First-principles data

Q: What does DFT (PBE) give for Bi2MgO6Sn (space group Cm, monoclinic) (at 2.5 GPa)?
A: The lattice constant a is 5.945 Å, the b-axis lattice constant is 5.768 Å, the cell parameter along the c axis is 8.169 Å, the density is 7.793 g/cm³, the average nearest-neighbor distance is 2.039 Å and the minimum first-shell distance around Bi is 2.148 Å.

Q: What does DFT (PBEsol) give for InSb?
A: The lattice constant a is 6.523 Å, the density is 5.662 g/cm³, the average nearest-neighbor distance is 2.824 Å, the minimum first-shell distance around In is 2.824 Å and the maximum first-shell In–neighbour separation r_max is 2.824 Å.
As measured, it has a = 6.46 Å (zincblende, single crystal, 300 K) and a density of 5.78 g/cm³ (300 K).

Q: What does DFT (PBEsol) give for CGe4Si4Sn (space group R3m, rhombohedral)?
A: The lattice constant a is 3.834 Å, the cell parameter along the c axis is 47.78 Å, the density is 4.371 g/cm³ and the average nearest-neighbor distance is 2.319 Å.

Q: What does rev-vdW-DF2 give for ordered Sn0.25Ge0.75Se (space group Pm, monoclinic) (+3% biaxial strain in the (001) plane)?
A: The lattice constant a is 4.549 Å, the b-axis lattice constant is 4.082 Å, the cell parameter along the c axis is 11.05 Å, the density is 5.281 g/cm³, the average nearest-neighbor distance is 2.614 Å and the minimum first-shell distance around Sn is 2.788 Å.